Within r2SCAN+SOC, a Hf atom occupying a Zr lattice site in Zr2YN3 [P-3m1] (1 in 8) is found to have an electronic density of states near the Fermi level (within about 0.4 eV) of 0.276 states/eV per atom.
Cr substituting for V in VSnS2Se2 [P-3m1] (1 in 4) was studied in rVV10, where its electronic density of states near the Fermi level (within about 0.4 eV) equals 0.415 states/eV per atom, its spin polarization ratio near the Fermi energy equals 68.44 %, its net μ_spin per cell equals 5.186 μB and its highest spin moment of any atom equals 2.687 μB.
Neutral antisite Bi on the Se sublattice in Bi3Se3O [P63/m] (28-atom cell) was studied in LDA (remark: doubtful), where its electronic density of states near the Fermi level (within about 0.4 eV) equals 0.280 states/eV per atom.
Ti substituting for Sn in fluorite-type PtSn2 [Fm-3m] (1 in 16) was studied in BEEF-vdW, where its electronic density of states near the Fermi level (within about 0.4 eV) equals 0.398 states/eV per atom.
Neutral antisite Mo on the Ni sublattice in Ni4PtMo [F-43m] (24-atom cell) was studied in HSE, where its electronic density of states near the Fermi level (within about 0.4 eV) equals 0.578 states/eV per atom.
A S atom occupying a P lattice site (site 1 of 3) in Co12Y2P7 [P-6] (1 in 14) was studied in r²SCAN (remark: doubtful: the cells may differ in a second way, such as a distortion that only some of them made, so their differences needn't come from the stated change), where its electronic density of states near the Fermi level (within about 0.4 eV) equals 0.471 states/eV per atom, its spin polarization ratio near the Fermi energy equals 18.81 %, its net μ_spin per cell equals 13.09 μB and its highest spin moment of any atom equals 1.300 μB.
Within GGA-PBEsol, Al substituting for Fe (site 1 of 2) in Fe4CoNi15 [P4/mmm] (25% Al) is found to have an electronic density of states near the Fermi level (within about 0.4 eV) of 0.944 states/eV per atom, a spin polarization ratio near the Fermi energy of -57.85 %, a net μ_spin per cell of 18.75 μB and a highest spin moment of any atom of 2.870 μB.
Within r2SCAN+rVV10, a Fe atom occupying a Mn lattice site in Mn4MoTi [F-43m] (1 in 16) is found to have an electronic density of states near the Fermi level (within about 0.4 eV) of 1.330 states/eV per atom.
Within r2SCAN+rVV10, neutral antisite Pt on the Ni sublattice (site 1 of 4) in Ni4PtCoFe6 [Cm] (36-atom cell) is found to have an electronic density of states near the Fermi level (within about 0.4 eV) of 0.717 states/eV per atom, a spin polarization ratio near the Fermi energy of -62.91 %, a net μ_spin per cell of 65.89 μB and a highest spin moment of any atom of 3.060 μB.
A neutral Ga vacancy (next to 2 As and 2 Sb) in In3Ga3AsSb5 [Cm] (36-atom cell) was studied in r²SCAN, where its electronic density of states near the Fermi level (within about 0.4 eV) equals 0.284 states/eV per atom.
Zn4Ni3 [P63/m] was studied in WC, where its electronic density of states near the Fermi level (within about 0.4 eV) equals 0.574 states/eV per atom.
An Ir atom occupying a Ga lattice site in MAX-phase GaTi2C (1 in 8) was studied in HSE, where its electronic density of states near the Fermi level (within about 0.4 eV) equals 0.375 states/eV per atom.
Within HSE, a neutral Bi vacancy in Bi2Zn2Ba [I4/mmm] (25-atom cell) is found to have an electronic density of states near the Fermi level (within about 0.4 eV) of 0.234 states/eV per atom.
Within HSEsol+SOC, a Zn atom occupying a Pd lattice site in PdLaP [P63/mmc] (1 in 8) (remark: doubtful) is found to have an electronic density of states near the Fermi level (within about 0.4 eV) of 0.380 states/eV per atom.
Within GGA-PBEsol, HfY2C3 [C2/m] is found to have an electronic density of states near the Fermi level (within about 0.4 eV) of 0.611 states/eV per atom.
A Ga atom occupying a Sn lattice site in Hf4SnC2Bi [P-6m2] (1 in 4) was studied in vdW-DF3-opt2, where its electronic density of states near the Fermi level (within about 0.4 eV) equals 0.396 states/eV per atom.